| Crystal | Symmetry | System | Method | Result |
|---|---|---|---|---|
| InAl2As3 | Cc | n-type carriers | HSE06 with spin–orbit coupling | Seebeck coefficient at 600 K (doping 1e+18 per cm³) -536 μV/K; Seebeck coefficient at 600 K (doping 1e+19 per cm³) -344 μV/K; Seebeck coefficient at 600 K (doping 1e+20 per cm³) -176 μV/K; Seebeck coefficient at 600 K (doping 1e+21 per cm³) -78 μV/K |
| GaF2 | C2/c | n-type carriers | r²SCAN with spin–orbit coupling | Seebeck coefficient at 600 K (doping 1e+18 per cm³) -512 μV/K; Seebeck coefficient at 600 K (doping 1e+19 per cm³) -316 μV/K; Seebeck coefficient at 600 K (doping 1e+20 per cm³) -138 μV/K |